DFT results

Q: What does LAK on r²SCAN geometries give for an In atom (bonded to 5 O; 2.49 Å from the defect) at an O vacancy holding two H (charge 0; as two H on metals; the missing O was bonded to 1 Ga and 3 Zn; nearest metals Zn at 1.7 Å, Zn at 1.9 Å, Zn at 2.5 Å, Ga at 3.1 Å and In at 3.4 Å) in am-InGaZnO4 (remark: such values missed their lab check, which had only other elements; a learned potential made the glass)?
A: The nuclear quadrupole interaction constant C_Q(¹¹⁵In) is 245 MHz.